Computed values

Q: What does DFT (PBEsol) give for the point defect Mo<sub>In</sub> in bixbyite indium oxide (#206) (C2-symmetric In site, charge +3)?
A: The Mo-O bond length (4 nearest O atoms) is 1.85 Å, the radial force constant k<sub>r</sub> between Mo and each of its 4 nearest O neighbours is 14.7 eV/Å², the distance from Mo to each of its 5th through 6th closest O neighbors is 2.18 Å and the Mo–O stretching force constant for the 5th to 6th nearest O atoms is 0.5 eV/Å².